Compound; Space group; System; Method; Remark; Result
Al adatom on Al-terminated fluorite PtAl2(111); -; bulk-truncated surface, most stable termination; r²SCAN + transition-state theory with r²SCAN vibrations; this method missed its lab check on pure metals' adatoms; "base-10 logarithm of the defect diffusion coefficient (cm²/s) at 300 °C -9.9; log10 of the mass-transfer surface diffusivity δs·Ds in cm^3/s at 100 °C, stoichiometric composition -26.0; log10 of the mass-transfer surface diffusivity δs·Ds in cm^3/s at 300 °C, stoichiometric composition -20.1; log10 of the mass-transfer surface diffusivity δs·Ds in cm^3/s at 400 °C, stoichiometric composition -18.4"
α-cristobalite SiO₂(101) slab terminated by 4.9 single Si–OH groups per nm² of surface; -; "etch step (*O)2SnF2 + HF(g) + H2O(g) → (*O)SnF3···*OH + H2O(g) (HF adding across the Sn-O back bond, with H2O as the proton's relay; once the site has reacted with 1 HF; Sn in place of the reacting Si atom; the site also has a dative bond to *OH), simulation box with 1.63 nm² in-plane area"; HSE06-D3(BJ)//r²SCAN+rVV10; the saddle covers only a later part of the step; computed band gap of the thin slab at the transition state, including surface states 6.73 eV
gaseous WO2I⁻; -; singlet, anion of: iododioxotungsten; PBE0-D3(BJ)//ωB97X-D3(BJ); -; Eel(S = 1) − Eel(S = 0) 0.13 eV
Rh; Fm3̄m, No. 225; P randomly substituted for Rh, defect-to-lattice-site ratio 5.8:100; DFT (PBEsol); -; density of states at the Fermi level 1.2 states/(eV atom)
TiN (100), bare; -; "reaction [C2H3O2]* + MoF6 → F* + [C2H3O2]MoF5* at a full inhibitor layer of acetic acid (bound by AcOH → C2H3O2* + ½ H2; 5.6 per nm²), less one molecule per cell,, 1.78 nm² periodic slab, gas held at 10 Pa"; transition-state theory on r²SCAN+rVV10; "not checked against measurements; other bonds change too; with estimated vibrations"; log10 kr (reverse reaction, kr in s⁻¹) at 400 °C 11.9
CuAu-I ordered InGaAs2; P-4m2; Tc on Ga's site, net spin 1 μB at charge +1 and 0 μB at charge 0; DD-r²SCAN; such values missed their lab check; "emission FWHM at 0 K for electron capture in charge state +1 0.09 eV; PL band width W(0 K) for hole capture by the 0 state 0.09 eV"
amorphous Si₃N₄ surface with 4.3 NH₂ nm⁻² and 4.3 NH nm⁻²; -; "reaction Mo(CO)6 → Mo(CO)5* + CO at a full inhibitor layer of butanoic acid (bound by nPrCOOH + NH2* → C4H7O2* + NH3; 4.3 per nm²), less one molecule per cell,, 1.16 nm² periodic slab, gas held at 10 Pa"; transition-state theory on r²SCAN+rVV10; "not checked against measurements; an unconfirmed saddle; its edge-sharing tetrahedra may be unusually reactive; one patch of a glass that a learned potential made; the separated products may be too high; the slab has a lower form; with estimated vibrations"; "log10 of the net rate per site in s⁻¹ at 150 °C, ignoring competing reactions -13.8; log10 of the net rate per site in s⁻¹ at 250 °C, ignoring competing reactions -11.2; log10 of the net rate per site in s⁻¹ at 350 °C, ignoring competing reactions -9.4"
gas-phase dissociative ionization e⁻ + Rh(MeCp)2 → Rh(MeCp)⁺ + MeCp + 2 e⁻; -; -; PBE0-D3(BJ)//ωB97X-D3(BJ); not checked against measurements; 0 K thermochemical limit for the reaction 10.00 eV
C54 TiSi₂; -; Ga_Si center; DFT (r2SCAN); not checked against measurements; "lowest eigenvalue of the elastic dipole tensor (positive for lattice expansion) 2.6 eV; intermediate eigenvalue of the elastic dipole tensor (positive for lattice expansion) 3.3 eV; elastic dipole tensor, max. principal value (> 0 for expansion) 4.5 eV"
clean Mo(110) surface; -; "reaction [C6H5N]H* + GaCl3 → [C6H5N]GaCl2* + HCl at a full inhibitor layer of aniline (bound by aniline → C6H6N* + ½ H2; 2.6 per nm²), 1.54 nm² periodic slab, gas held at 10 Pa"; transition-state theory on rev-vdW-DF2//r²SCAN+rVV10; "not checked against measurements; from a constrained structure, not a true saddle; the true top may be higher; with estimated vibrations"; "log10 of the net rate per site in s⁻¹ at 150 °C, ignoring competing reactions -10.4; log10 of the net rate per site in s⁻¹ at 250 °C, ignoring competing reactions -7.1; log10 of the net rate per site in s⁻¹ at 350 °C, ignoring competing reactions -5.9"
clean Al(111) surface; -; "surface Al atom (bonded to 6 Al, and to C of the adsorbate; 0.6 Å above the adsorbate-free surface's top heavy atom) beside reacted ZnEt2 (split into C2H5Zn (on Al) and C2H5 (on Al)), adsorbed at a surface density of 0.91 × 10¹⁴ per cm²"; RPBE ΔSCF on r²SCAN+rVV10 geometries; "its lab check passed, but had no case like this; other products may be lower"; "Fermi-referenced Al 2p3/2 XPS binding energy calibrated to a single measured peak 72.56 eV; ΔEB(Al 2p3/2) relative to the substrate line -0.08 eV"
Ta₂N; P3̄m1, No. 164; random distribution of nitrogen vacancies, concentration 36% on the nitrogen sublattice, 12.1 per 100 sites overall, frozen ions, orientationally averaged; r²SCAN + Kubo-Greenwood on PBEsol geometries; "not checked against measurements; a cell changed shape, which a film might not allow"; "electrical resistivity in the T → 0 limit 128 uOhm cm; ρ_res/c (c = defect concentration) 11 μΩ cm per % of sites"